DFT results

compound  symmetry  method  energy relative to the composition-weighted average of Rb$_{2}$BaCd$_{2}$Se$_{4}$ and Rb$_{2}$BaCd$_{2}$S$_{4}$ in their C2/m forms [meV/atom]
Rb$_{2}$BaCd$_{2}$SeS$_{3}$  Cm, #8  r²SCAN  7.444